DFT results

MgTiPd2Ga2 in P-3m1, no. 164 by DFT (r2SCAN) -> ε_2 at 0.5 eV excluding the intraband (Drude) term 49, ε_2 at 0.75 eV excluding the intraband (Drude) term 16, ε_2 at 1 eV excluding the intraband (Drude) term 15, ε_2 at 1.25 eV excluding the intraband (Drude) term 15, ε_2 at 1.5 eV excluding the intraband (Drude) term 23, ε_2 at 2 eV excluding the intraband (Drude) term 20
Hf2CrB6 in P6/mmm, no. 191 by DFT (r2SCAN) -> ε_2 at 0.5 eV excluding the intraband (Drude) term 55, ε_2 at 0.75 eV excluding the intraband (Drude) term 49, ε_2 at 1 eV excluding the intraband (Drude) term 34, ε_2 at 1.25 eV excluding the intraband (Drude) term 26, ε_2 at 1.5 eV excluding the intraband (Drude) term 19, ε_2 at 2 eV excluding the intraband (Drude) term 15
Ti2MnCoIr2Ga2 in P-4m2, no. 115 by DFT (r2SCAN) -> ε_2 at 0.5 eV excluding the intraband (Drude) term 34, ε_2 at 0.75 eV excluding the intraband (Drude) term 33, ε_2 at 1 eV excluding the intraband (Drude) term 23, ε_2 at 1.25 eV excluding the intraband (Drude) term 17, ε_2 at 1.5 eV excluding the intraband (Drude) term 19, ε_2 at 2 eV excluding the intraband (Drude) term 15
SrRhAs2 in Imm2, no. 44 by DFT (r2SCAN) -> ε_2 at 0.5 eV excluding the intraband (Drude) term 12, ε_2 at 0.75 eV excluding the intraband (Drude) term 11, ε_2 at 1 eV excluding the intraband (Drude) term 18, ε_2 at 1.25 eV excluding the intraband (Drude) term 14, ε_2 at 1.5 eV excluding the intraband (Drude) term 12, ε_2 at 2 eV excluding the intraband (Drude) term 12
La2NiPN in P21/m, no. 11 by DFT (r2SCAN) -> ε_2 at 0.5 eV excluding the intraband (Drude) term 10, ε_2 at 0.75 eV excluding the intraband (Drude) term 10, ε_2 at 1 eV excluding the intraband (Drude) term 15, ε_2 at 1.25 eV excluding the intraband (Drude) term 15, ε_2 at 1.5 eV excluding the intraband (Drude) term 15, ε_2 at 2 eV excluding the intraband (Drude) term 11
HfCoSi3 in Cmmm, no. 65 by DFT (r2SCAN) -> ε_2 at 0.5 eV excluding the intraband (Drude) term 44, ε_2 at 0.75 eV excluding the intraband (Drude) term 31, ε_2 at 1 eV excluding the intraband (Drude) term 21, ε_2 at 1.25 eV excluding the intraband (Drude) term 19, ε_2 at 1.5 eV excluding the intraband (Drude) term 15, ε_2 at 2 eV excluding the intraband (Drude) term 19
CuGa2 in I4/mcm, no. 140 by DFT (r2SCAN) -> ε_2 at 3 eV excluding the intraband (Drude) term 11, ε_2 at 5 eV excluding the intraband (Drude) term 4.7
CeYP2 in R-3m by DFT (r2SCAN) -> ε_2 at 0.5 eV excluding the intraband (Drude) term 9.5, ε_2 at 0.75 eV excluding the intraband (Drude) term 2.5, ε_2 at 1 eV excluding the intraband (Drude) term 1.8, ε_2 at 1.25 eV excluding the intraband (Drude) term 4.8, ε_2 at 1.5 eV excluding the intraband (Drude) term 7.5, ε_2 at 2 eV excluding the intraband (Drude) term 12
Ta5Ga2Sn in Fmmm, no. 69 by DFT (r2SCAN) -> ε_2 at 3 eV excluding the intraband (Drude) term 17, ε_2 at 5 eV excluding the intraband (Drude) term 11
Rh5Ir2Zn in I4/mmm, no. 139 by DFT (r2SCAN) -> ε_2 at 3 eV excluding the intraband (Drude) term 17, ε_2 at 5 eV excluding the intraband (Drude) term 5.2
Ba2Rh5B4 in Fmmm, no. 69 by DFT (r2SCAN) -> ε_2 at 0.5 eV excluding the intraband (Drude) term 32, ε_2 at 0.75 eV excluding the intraband (Drude) term 26, ε_2 at 1 eV excluding the intraband (Drude) term 25, ε_2 at 1.25 eV excluding the intraband (Drude) term 28, ε_2 at 1.5 eV excluding the intraband (Drude) term 22, ε_2 at 2 eV excluding the intraband (Drude) term 16
HfV2B4 in Immm by DFT (r2SCAN) -> ε_2 at 0.5 eV excluding the intraband (Drude) term 66, ε_2 at 0.75 eV excluding the intraband (Drude) term 49, ε_2 at 1 eV excluding the intraband (Drude) term 41, ε_2 at 1.25 eV excluding the intraband (Drude) term 32, ε_2 at 1.5 eV excluding the intraband (Drude) term 31, ε_2 at 2 eV excluding the intraband (Drude) term 21
Zr5Si3N in P63/mcm by DFT (r2SCAN) -> ε_2 at 0.5 eV excluding the intraband (Drude) term 42, ε_2 at 0.75 eV excluding the intraband (Drude) term 33, ε_2 at 1 eV excluding the intraband (Drude) term 26, ε_2 at 1.25 eV excluding the intraband (Drude) term 20, ε_2 at 1.5 eV excluding the intraband (Drude) term 17, ε_2 at 2 eV excluding the intraband (Drude) term 19
MgZrCu in P-62m by DFT (r2SCAN) -> ε_2 at 3 eV excluding the intraband (Drude) term 8.9, ε_2 at 5 eV excluding the intraband (Drude) term 7.4
Au4InP10 in R3m, no. 160 by DFT (r2SCAN) -> ε_2 at 0.5 eV excluding the intraband (Drude) term 13, ε_2 at 0.75 eV excluding the intraband (Drude) term 8.1, ε_2 at 1 eV excluding the intraband (Drude) term 3.4, ε_2 at 1.25 eV excluding the intraband (Drude) term 2.5, ε_2 at 1.5 eV excluding the intraband (Drude) term 4.3, ε_2 at 2 eV excluding the intraband (Drude) term 6.6
LaMg3Rh8 in R3m, no. 160 by DFT (r2SCAN) -> ε_2 at 3 eV excluding the intraband (Drude) term 12, ε_2 at 5 eV excluding the intraband (Drude) term 7.2
YNiSn4 in Cmmm, no. 65 by DFT (r2SCAN) -> ε_2 at 0.5 eV excluding the intraband (Drude) term 80, ε_2 at 0.75 eV excluding the intraband (Drude) term 48, ε_2 at 1 eV excluding the intraband (Drude) term 44, ε_2 at 1.25 eV excluding the intraband (Drude) term 36, ε_2 at 1.5 eV excluding the intraband (Drude) term 31, ε_2 at 2 eV excluding the intraband (Drude) term 23
La3Cu2Ag2 in C2/m, no. 12 by DFT (r2SCAN) -> ε_2 at 3 eV excluding the intraband (Drude) term 8.4, ε_2 at 5 eV excluding the intraband (Drude) term 4.7
Pd3Ag2Au in P21/m by DFT (r2SCAN) -> ε_2 at 0.5 eV excluding the intraband (Drude) term 44, ε_2 at 0.75 eV excluding the intraband (Drude) term 29, ε_2 at 1 eV excluding the intraband (Drude) term 26, ε_2 at 1.25 eV excluding the intraband (Drude) term 24, ε_2 at 1.5 eV excluding the intraband (Drude) term 21, ε_2 at 2 eV excluding the intraband (Drude) term 15
TmCd2 in P6/mmm, no. 191 by DFT (r2SCAN) -> ε_2 at 0.5 eV excluding the intraband (Drude) term 18, ε_2 at 0.75 eV excluding the intraband (Drude) term 13, ε_2 at 1 eV excluding the intraband (Drude) term 17, ε_2 at 1.25 eV excluding the intraband (Drude) term 21, ε_2 at 1.5 eV excluding the intraband (Drude) term 20, ε_2 at 2 eV excluding the intraband (Drude) term 11
BaZnAl2 in R3m, no. 160 by DFT (r2SCAN) -> ε_2 at 3 eV excluding the intraband (Drude) term 13, ε_2 at 5 eV excluding the intraband (Drude) term 4.4
Ta2VB6 in P6/mmm, no. 191 by DFT (r2SCAN) -> ε_2 at 0.5 eV excluding the intraband (Drude) term 174, ε_2 at 0.75 eV excluding the intraband (Drude) term 70, ε_2 at 1 eV excluding the intraband (Drude) term 44, ε_2 at 1.25 eV excluding the intraband (Drude) term 31, ε_2 at 1.5 eV excluding the intraband (Drude) term 24, ε_2 at 2 eV excluding the intraband (Drude) term 16
Ti2NbRu in P4/mmm by DFT (r2SCAN) -> ε_2 at 0.5 eV excluding the intraband (Drude) term 67, ε_2 at 0.75 eV excluding the intraband (Drude) term 56, ε_2 at 1 eV excluding the intraband (Drude) term 40, ε_2 at 1.25 eV excluding the intraband (Drude) term 31, ε_2 at 1.5 eV excluding the intraband (Drude) term 27, ε_2 at 2 eV excluding the intraband (Drude) term 24
LaAuGa in Imm2, no. 44 by DFT (r2SCAN) -> ε_2 at 0.5 eV excluding the intraband (Drude) term 37, ε_2 at 0.75 eV excluding the intraband (Drude) term 46, ε_2 at 1 eV excluding the intraband (Drude) term 30, ε_2 at 1.25 eV excluding the intraband (Drude) term 27, ε_2 at 1.5 eV excluding the intraband (Drude) term 27, ε_2 at 2 eV excluding the intraband (Drude) term 20